First-principles data

Calculations on the reaction [C6H6N]* + HfI4 → I* + [C6H6N]HfI3 at a full inhibitor layer of aniline (bound by aniline + OH* → C6H6N* + H2O; 4.2 per nm²) on amorphous HfO2 surface with an OH density of 6.7 nm⁻² (1.19 nm² cell, gas at 10 Pa) with transition-state theory on r2SCAN+rVV10 (remark: not checked against measurements; from a constrained structure, not a true saddle; one patch of a glass that a learned potential made; with estimated vibrations) yield a Arrhenius activation energy of the reaction from the adsorbed state (250 °C) of 1.31 eV, a log10 of the prefactor of the reaction from the adsorbed state in s⁻¹ (250 °C) of 12.0, a log10 of the rate constant of the reaction from the adsorbed state in s⁻¹ (250 °C) of -0.6, a log10 of the reverse rate constant in s⁻¹ (250 °C) of 0.5 and a log10 of the reaction probability per collision (250 °C) of -13.8.
With HSE06-D3//r2SCAN+rVV10, we obtain for HI on a clean silicon (100) surface, p(2×2) reconstruction with asymmetric (buckled) dimers (coverage 0.85 per nm², reacted: split into I (on Si) and H (on Si), 1 I-H bond opened) (remark: the same calculation in r2SCAN+rVV10 missed its lab check; other products may be lower) a reactive adsorption energy from the gas (negative if exothermic) of -3.10 eV.
Calculations on Cl at the Cu/β-Si3N4 coincidence phase boundary, (111) plane of Cu against (0001) plane of β-Si3N4 (most stable interstitial site, one solute atom per 0.50 nm², matched at 9:1 surface cells, rotated by 0°, Si3N4 strained by -0.3% and -0.3%) with r²SCAN (remark: not checked against measurements; an idealized interface, with no sites tried inside the Si3N4) yield a segregation energy from a substitutional site in bulk Cu (negative if bound) of -0.55 eV.
With RPBE on rescaled r2SCAN geometries, we obtain for a free-standing 0.64 nm thick (001) film of titanium trialuminide in I4/mmm (D022 structure, 3 atomic layers, both faces Al-terminated, 300 K, current along [110]) (remark: not checked against measurements) a ballistic conductance per width of 5.08 G₀/nm, a ballistic conductance per cross-sectional area of 0.605 ×10¹⁵ S/m², a ratio to the bulk's ballistic conductance per area of 1.26 and a ratio to the bulk's conductivity (at the same constant relaxation time) of 1.05.
Calculations on the reaction [C4H12NSi]* + Ru(tmm)(CO)3 → [C4H12NSi]Ru(tmm)(CO)2* + CO (Ru(tmm)(CO)3 = tricarbonyl(trimethylenemethane)ruthenium) at a full inhibitor layer of bis(dimethylamino)dimethylsilane (bound by SiMe2(NMe2)2 + H* → SiC4H12N* + C2H7N; 1.8 per nm²), less one molecule per cell, on amorphous Al2O3 surface with an OH density of 7.2 nm⁻² (1.11 nm² cell, gas at 10 Pa) with transition-state theory on HSE06-D3(BJ)//r2SCAN+rVV10 (remark: not checked against measurements; an unconfirmed saddle; one patch of a glass that a learned potential made; the slab has a lower form; with estimated vibrations) yield a log10 of the net rate per site in s⁻¹, ignoring competing reactions (150 °C) of -16.9, a log10 of the net rate per site in s⁻¹, ignoring competing reactions (250 °C) of -13.7 and a log10 of the net rate per site in s⁻¹, ignoring competing reactions (350 °C) of -11.5.
With RPBE//rev-vdW-DF2, we obtain for CC(O)CHCO(ads) → OCCHCO(ads) + C(ads) on Co(0001) an activation barrier from the adsorbed reactant of 0.74 eV.
With r2SCAN+rVV10, we obtain for the reaction O-H* + HfCl4 → O-HfCl3* + HCl on amorphous WO3, OH coverage 4.1 nm⁻² (native WOx model) (1.46 nm² cell) (remark: one patch of a glass that a learned potential made) a length of the new Hf-O bond in the product of 2.20 Å.
Calculations on Mo(CO)6 adsorbed on hydroxylated monoclinic ZrO2(-111), with 4.5 bridging OH per nm² (1.33 nm² cell) with HSE06-D3(BJ)//r2SCAN+rVV10 (remark: not checked against measurements) yield a molecular adsorption energy (negative if bound) of -0.83 eV.
With HISS, we obtain for H at an interstitial site in low-density amorphous InGaZnO4, ρ = 5.53 g cm⁻³ (168-atom sample no. 3) (remark: a learned potential made the glass; not checked against measurements) a transition level below conduction band (+1/-1, between each charge's most stable site, counting only the hydride at -1) of -0.51 eV and a transition level below conduction band (+1/-1, between each charge's most stable site) of -0.31 eV.
With ωB97M-V//ωB97X-D3(BJ), we obtain for Ir⁻ formation from gaseous Ir(N2) by electron attachment with loss of neutral N2 (remark: not checked against measurements) a thermochemical threshold energy at 0 K of -0.58 eV.
Calculations on the F_O defect in a-In-Ga-Zn-O with a cation ratio of In:Ga:Zn = 1:1:2 (mean over sites) with HSE06 (relaxed in HSE06) (remark: a learned potential made the glass; not checked against measurements; some of its traps are shallow in r2SCAN, and may ionise in a larger cell) yield a transition level below conduction band (+1/-1) of -0.51 eV.
Calculations on the Langmuir–Hinshelwood step MoF6* + H* → MoF5* + HF* on the (110) surface of Mo precovered with 5.3 H per nm² (1.12 nm² cell) with rev-vdW-DF2 (remark: this method missed its lab check on clean surfaces' barriers; only an estimate, as no saddle converged; further bonds break past the saddle) yield an activation barrier from the separately adsorbed reactants of 0.94 eV.
With ωB97X-D3(BJ), we obtain for gaseous RuF(OH)⁻ (quartet, anion of: fluoro(hydroxo)ruthenium) a zero-point energy of 0.359 eV.
With RPBE//rev-vdW-DF2, we obtain for the reaction cyclo[C(CHCH)CCHCHCH]* + O* → cyclo[C(CHC)CCHCHCH]* + OH* on Rh(211) an activation barrier from the separately adsorbed reactants of 0.97 eV.
Calculations on a Ga atom (bonded to 5 O; 3.93 Å from the defect) at an O vacancy holding one H (charge -1; as H on metal; the missing O was bonded to 3 Ga; nearest metals Ga at 1.7 Å, Ga at 1.8 Å, Ga at 2.5 Å, Ga at 3.0 Å and Ga at 3.7 Å) in amorphous Ga2O3 with HSE06 on r2SCAN geometries (remark: such values missed their lab check; a learned potential made the glass; metals trap two of the electrons, and in HSE06 such forms are almost never as stable as charge +1) yield a quadrupole coupling C_Q of ⁷¹Ga of 12.5 MHz.
Calculations on a Ga atom (neighbours O at 1.92, 1.97, 2.00, 2.00 and 2.05 Å; H at 1.78 Å; nearest metal In at 3.01 Å; 1.78 Å from the defect) at interstitial H (charge -1; as H on metal; nearest metals Ga at 1.8 Å, In at 2.0 Å, Ga at 2.8 Å, Ga at 3.0 Å and Ga at 3.2 Å) in amorphous mixed oxide of indium, gallium and zinc in the atomic proportions 2:3:1 with r²SCAN (remark: not checked against measurements; a learned potential made the glass; usually not the lowest form at this charge; without the cell's charged background, about 0.2 eV higher per unit of positive charge; with the core hole its sign may differ) yield an initial-state Ga 1s binding-energy shift (relative to its element's mean in the defect-free film) of -0.16 eV and an initial-state Ga 1s binding-energy shift (relative to the same atom without the defect) of -0.33 eV.
Calculations on a vacancy on the silicon sublattice in zircon-type hafnium orthosilicate (net spin 4 μB at charge +2 and 3 μB at charge +1, in a metastable form at charge +1) with HSE06 (remark: the same atoms are lower as another defect; such values missed their lab check) yield a relaxation energy (charge +2, from the geometry of charge +1) of 1.10 eV, a Huang Rhys factor (charge +2, from the geometry of charge +1) of 31, an effective phonon energy (charge +2, along the +2/+1 configuration coordinate) of 29 meV, a relaxation energy (charge +1, from the geometry of charge +2) of 1.16 eV, a Huang Rhys factor (charge +1, from the geometry of charge +2) of 30 and an effective phonon energy (charge +1, along the +2/+1 configuration coordinate) of 32 meV.
Calculations on slip by 1/2[1-10] on (111) in indium(III) phosphide in F-43m (in the shuffle set) with PBEsol on r2SCAN geometries (remark: not checked against measurements) yield a unstable stacking fault energy (also relaxed sideways) of 792 mJ/m².
Calculations on Re3Ge7 in Cmcm (r2SCAN structure, axes a < b < c) with PBEsol + Boltzmann transport with a constant mean free path (remark: the same calculation in r2SCAN missed its lab check; so anisotropic that a polycrystal's value can lie far from the mean) yield an apparent carrier density from the size of the mean Hall coefficient at 295 K of 0.454 ×10²² cm⁻³ and a Hall mobility at 295 K per nm of mean free path of 2.08 cm²/(V s).
Calculations on the reaction O-H* + Hf(NMe2)4 → O-Hf(NMe2)3* + HNMe2 (Hf(NMe2)4 = tetrakis(dimethylamido)hafnium) at a full inhibitor layer of tris(dimethylamino)(methyl)silane (bound by SiMe(NMe2)3 + H* → SiC5H15N2* + C2H7N; 1.4 per nm²), less one molecule per cell, on amorphous SiO2 surface with an OH density of 4.1 nm⁻² (1.45 nm² cell, gas at 10 Pa) with transition-state theory on ωB97M-V//r2SCAN+rVV10 (remark: not checked against measurements; an upper limit; one patch of a glass that a learned potential made; other bonds change too; the slab has a lower form; with estimated vibrations) yield a Arrhenius activation energy of desorption of the gaseous product (250 °C) of 0.79 eV and a log10 of the rate constant of desorption of the gaseous product in s⁻¹ (250 °C) of 9.2.
With LAK on r2SCAN geometries, we obtain for an O atom (bonded to 1 In and 3 Zn; 3.16 Å from the defect) at interstitial H (charge -1; as a hydroxyl; nearest metals Zn at 2.5 Å, Ga at 2.6 Å, Zn at 2.6 Å, Zn at 2.6 Å and In at 2.7 Å) in amorphous mixed oxide of indium, gallium and zinc in the atomic proportions 3:1:2 (remark: such values missed their lab check; a learned potential made the glass; it may ionize in a larger cell; metals trap two of the electrons, and in HSE06 such forms are almost never as stable as charge +1; includes a lasting rearrangement of the glass) a quadrupole coupling C_Q of ¹⁷O of -1.47 MHz.
With ωB97M-V//ωB97X-D3(BJ), we obtain for the gas-phase dissociative electron attachment e⁻ + CoCp(CO) → Co(CO) + Cp⁻ (remark: not checked against measurements; spin-contaminated) a thermochemical threshold energy at 0 K of 2.04 eV.
With PBEsol ΔSCF on r2SCAN+rVV10 geometries, we obtain for a C atom (bonded to 3 H and C; one of 3 alike) of gaseous triethylphosphine (PEt3) (isolated molecule) a core-level C 1s binding energy (from the vacuum level, calibrated to one measured line) of 290.50 eV and a core-level C 1s binding-energy shift (relative to C bonded to 4 H in gaseous CH4) of -0.34 eV.
Calculations on hydrolysis of Si(OSiH3)2F–OSiH3 (a cluster mimicking SiO2) at the Si–O bond promoted by H3PO4(aq) (3 further explicit waters, etchant at 1 mol/L, associative path) with ωB97M-V/C-PCM//B3LYP-D4 (remark: this method missed its lab check) yield a Gibbs energy of the reactant complex relative to the separated reactants (25 °C) of 41.8 kJ/mol, a Gibbs energy of the first transition state relative to the separated reactants (Si-O forms, 25 °C) of 63.8 kJ/mol, a Gibbs energy of the first intermediate relative to the separated reactants (adduct, 25 °C) of 55.3 kJ/mol, a Gibbs energy of the second intermediate relative to the separated reactants (adduct, 25 °C) of 68.2 kJ/mol, a Gibbs energy of the third intermediate relative to the separated reactants (adduct, 25 °C) of 77.4 kJ/mol and a Gibbs energy of the product complex relative to the separated reactants (25 °C) of 49.3 kJ/mol.